gaseous CFBrI⁺, cation of: bromofluoroiodomethyl radical
functional: ωB97M-V//ωB97X-D3(BJ)
ground-state 2S + 1 value: 1

gaseous Si(SiH3)F, name: fluoro(silyl)silicon
functional: r2SCAN-D4//ωB97X-D3(BJ)
remark: not checked against measurements
vertical first electron affinity: 1.36 eV
AEA: 1.54 eV
vertical detachment energy of the anion: 1.68 eV

gaseous BiF, name: bismuth monofluoride
functional: binary-encounter-Bethe (BEB) theory on Hartree-Fock orbitals with an ωB97M-V threshold
remark: not checked against measurements
σ_ion (total, electron impact, 70 eV): 5.53 Å²
σ_ion (total, electron impact, 100 eV): 5.25 Å²
σ_ion (total, electron impact, 200 eV): 4.10 Å²
σ_ion (total, electron impact, 500 eV): 2.41 Å²
σ_ion (total, electron impact, 1000 eV): 1.46 Å²

w-Al0.75Sc0.25N:(Si,C) with Si substituting 2.08% of cations and C substituting 2.08% of anions, 0 GPa, Al35Sc12SiCN47 quasirandom supercell, single configuration, one polar domain
functional: LDA
remark: not checked against measurements
elastic constant C11: 328 GPa
elastic constant C12: 157 GPa
elastic constant C13: 136 GPa
elastic constant C33: 226 GPa
elastic constant C44: 104 GPa

CuAl2 [I4/mcm, tetragonal], bound H–vacancy pair, with the vacancy on the Al site,, H coordinated by 2 Al
functional: r2SCAN+rVV10 on rescaled r2SCAN geometries
remark: not checked against measurements
interstitial H–vacancy binding energy without zero-point correction (positive = attractive): 0.29 eV
energy released when the vacancy captures an interstitial H atom (positive if exothermic, with r²SCAN zero-point correction): 0.29 eV

OH/H-terminated Si0.5Ge0.5(100) (OH on Si and H on Ge in each dimer, alternating sides of the row), etch step (*Ge)(*GeH)(*Si)Si(OH) + HF(g) + HF(g) → (*Ge)(*GeH)SiF(OH) + *SiH + HF(g) (HF breaking the Si-Si back bond, with a second HF as the proton's relay), Si site with initial bond lengths Si–O 1.66 Å, Si–Si 2.36 Å, Si–Ge 2.40 and 2.47 Å, cleavage of the 2.36 Å bond, 1.22 nm² surface cell
functional: HSE06-D3(BJ)//r2SCAN+rVV10 with a ωB97M-V cluster correction
remark: not checked against measurements; a better way to the gas may need less; one random arrangement of the alloy
E_des of the gaseous product: 0.45 eV

a single Ru adatom on two layers of pseudomorphic Cu on Ir(111)
functional: r2SCAN+rVV10
remark: this method missed its lab check on metal adatoms; the adatom is metastable, as it's lower once it enters or rearranges the surface; it's partly embedded in the top layer; the added element's arrangement is assumed
atomic adsorption energy with respect to the isolated atom (negative means binding): -3.833 eV

anatase (TiO2), interstitial lithium, lowest-energy state along the hop path
functional: HSE06
remark: not checked against measurements
Ω_rel for q = +1 with EF at the valence-band maximum: 3.0 Å³
ΔV_rel (q = +1, EF = EC): 2.7 Å³